Simulation summary

According to hybrid DFT (HSE06), tetragonal Pd<sub>4</sub>Au<sub>3</sub>Al (I4/mmm, No. 139) (on the lattice of Pd4Zn3Al) has a calculated band gap of 0.00 eV.
According to PBEsol+DMFT, trigonal Hf<sub>2</sub>TiSe<sub>3</sub>Te<sub>3</sub> (P3m1, No. 156) has a calculated band gap of 0.00 eV.
According to hybrid DFT (HSE06), tetragonal Ga<sub>4</sub>PAs<sub>2</sub>Sb (I-4, No. 82) has a calculated band gap of 1.23 eV.
At the HSE12+SOC level, rhombohedral Mg<sub>2</sub>InN (R-3m, No. 166) shows a calculated band gap of 0.00 eV.
At the r²SCAN+D3(BJ)-ATM+SOC level, tetragonal IrRhPt<sub>10</sub> (I4/mmm, No. 139) shows a calculated band gap of 0.00 eV.
At the DD-RSH-CAM level, tetragonal MgAg<sub>2</sub>SiS<sub>4</sub> (I-4, No. 82) shows a calculated band gap of 3.47 eV.
At the mTASK level, rutile-type ZrO<sub>2</sub> (P4<sub>2</sub>/mnm, No. 136) (at 6 GPa) shows a calculated band gap of 5.28 eV. When ZrO2 (phase not stated) is measured, the band gap is 5.8 eV (gate oxide).
At the DD-RSH-CAM+SOC level, sphalerite-type CdTe (+1.6% uniaxial strain along [110]) shows a calculated band gap of 1.45 eV. In the lab, unstrained CdTe (F-43m) shows a band gap of 1.45 eV (bulk).
At the hybrid DFT (HSE06) level, CuRh2 (I4/mmm) shows a calculated band gap of 0.00 eV.
At the SG4 level, orthorhombic Mg<sub>3</sub>TaN<sub>3</sub> (Cmcm, No. 63) (remark: doubtful: the gap is so narrow that the bands may be crossed or inverted) shows a calculated band gap of 0.06 eV.
At the DFT (r2SCAN) level, tetragonal YV<sub>2</sub>Ga<sub>2</sub> (I4/mmm, No. 139) shows a calculated band gap of 0.00 eV.
According to vdW-DF, tetragonal HfNb<sub>2</sub>Pt (P4<sub>2</sub>/mmc, No. 131) (on the lattice of TiNb2Pt) has a calculated band gap of 0.00 eV.
According to DFT-LDA, tetragonal Al<sub>2</sub>Se<sub>2</sub>Te (I4<sub>1</sub>md, No. 109) (-3% uniaxial strain along [100]) has a calculated band gap of 2.27 eV.
At the hybrid DFT (HSE06) level, B1 InP shows a calculated band gap of 0.00 eV. Experiment gives InP (phase not stated) a band gap of 1.34 eV (direct, optical).
According to B3PW91, tetragonal Cs<sub>2</sub>TlTaSe<sub>4</sub> (I-42m, No. 121) has a calculated band gap of 3.67 eV.
At the hybrid DFT (HSE06) level, orthorhombic CdHg<sub>3</sub>ZnTe<sub>5</sub> (Imm2, No. 44) (at 2 GPa) shows a calculated band gap of 0.73 eV.
According to hybrid DFT (HSE06), hexagonal LiTiNO (P-6m2, No. 187) has a calculated band gap of 1.73 eV.
At the DFT (PBEsol) level, orthorhombic Cu<sub>2</sub>CdHfSe<sub>2</sub>Te<sub>2</sub> (Fmm2, No. 42) shows a calculated band gap of 0.70 eV.
At the OFR2 level, face-centered tetragonal In shows a calculated band gap of 0.00 eV. Experiment gives it a band gap of 0 eV (a metal, no gap).
At the hybrid DFT (HSE06) level, monoclinic GaIn<sub>2</sub>BP<sub>4</sub> (Pm, No. 6) shows a calculated band gap of 1.13 eV.
According to SCAN, hexagonal Ti<sub>6</sub>RuTe<sub>2</sub> (P-62m, No. 189) has a calculated band gap of 0.00 eV.
At the hybrid DFT (HSE06) level, rhombohedral InGa<sub>2</sub>AlSb<sub>4</sub> (R3m, No. 160) shows a calculated band gap of 0.61 eV.
At the r²SCANh+SOC level, rhombohedral In<sub>4</sub>AlAsBi<sub>4</sub> (R3m, No. 160) (remark: doubtful: the gap is so narrow that the bands may be crossed or inverted) shows a calculated band gap of 0.13 eV.
At the DFT-LDA level, Mg2Cu3S4Te (R3m) shows a calculated band gap of 0.00 eV.
According to TASK, LiCl3 (R-3m) has a calculated band gap of 2.67 eV.
According to WC, orthorhombic ZrPtGa<sub>2</sub> (Cmcm, No. 63) has a calculated band gap of 0.00 eV.
According to GW (G0W0@r²SCAN), SrYScTe4 (P2/m) (+1.6% biaxial strain in the (001) plane) has a calculated band gap of 1.83 eV.
According to HISS, AgIn2Ga (Cm) (on the lattice of AgIn2Sn) has a calculated band gap of 0.00 eV.
According to hybrid DFT (HSE06), LiInTe2 (P-3m1) (at 4 GPa) has a calculated band gap of 0.70 eV. In experiments on LiInTe2 (chalcopyrite, I-42d) at ambient pressure, the band gap is 1.46 eV.
According to DFT-LDA, cubic MoNiAl<sub>2</sub> (Fm-3m, No. 225) has a calculated band gap of 0.00 eV.
According to optPBE-vdW, antiperovskite Sr<sub>3</sub>SnO (+1.6% uniaxial strain along [001], other dimensions held) has a calculated band gap of 0.00 eV.
At the HISS level, tetragonal Hf<sub>2</sub>FeCoAl<sub>8</sub> (I4/mmm, No. 139) shows a calculated band gap of 0.00 eV.